Calculated properties

thermal ALD of HfSi on Si-terminated HfSi(210) (axes b < c < a) from HfCp2Cl2, then SiH4, doses: 10 Pa for 2 s then 100 Pa for 10 s, with 5 s purges / a mean-field microkinetic model on optB88-vdW//rev-vdW-DF2 (worse than guessing on published processes) (remark: this model missed its lab check; the model has no sink for the precursor's carbon, so any that stays limits growth; no growth of HfSi, with solid SiC favoured; that may be false, as this functional puts deposition too far uphill) / net number of Hf atoms deposited per unit area per cycle at 400 °C 0.00 atoms/nm² / net number of Si atoms deposited per unit area per cycle at 400 °C 0.00 atoms/nm²